Q: What does optB88-vdW//rev-vdW-DF2 give for c-[C(C(CH₂)(CH₃))CHCHC(CH₃)CHCH]* + O* → c-[C(C(CH₂)₂)CHCHC(CH₃)CHCH]* + OH* on Ru(10-15) (remark: the same calculation in rev-vdW-DF2 missed its lab check)?
A: The activation energy relative to the separately adsorbed reactants is 1.52 eV.

Q: What does rev-vdW-DF2 give for the reaction PhEt* + O* → cyclo[C(CHCH3)CHCHCHCHCH]* + OH* on Mo(110) (PhEt: ethylbenzene) (remark: this method missed its lab check)?
A: The activation energy relative to the separately adsorbed reactants is 1.22 eV.

Q: What does optB88-vdW//rev-vdW-DF2 give for the reaction Ir(acac)* + O* → Ir(CH3C(O)CC(CH3)O)* + OH* on Ir(211) (acac: acetylacetonate) (remark: the same calculation in rev-vdW-DF2 missed its lab check)?
A: The activation energy relative to the separately adsorbed reactants is 1.66 eV.

Task: estimate the r2SCAN+rVV10//rev-vdW-DF2 result for the reaction Rh(EtCp)(cod)* + O* → Rh(cyclo[CH2CH2CHCHCH2CHCHCH])(EtCp)* + OH* on Rh(211) (cod: 1,5-cyclooctadiene) (remark: the same calculation in rev-vdW-DF2 missed its lab check; the slab's lower magnetic state isn't used).
Answer: activation energy relative to the separately adsorbed reactants 1.75 eV

Task: estimate the RPBE//rev-vdW-DF2 result for the reaction ScCp2Cl* + AlI3* → ScCp2* + AlClI3* on Al/Sc-terminated Al3Sc(111) (remark: further bonds break past the saddle).
Answer: activation energy relative to the separately adsorbed reactants 1.04 eV

Q: What does rev-vdW-DF2 give for the reaction TiNCl2* + H* → TiNCl* + HCl* on N/Ti-terminated TiN(100) (remark: this method missed its lab check; freeing the products takes more than this barrier; only an estimate, as no saddle converged; a reactant or product has no intact minimum)?
A: The activation energy relative to the separately adsorbed reactants is 2.39 eV.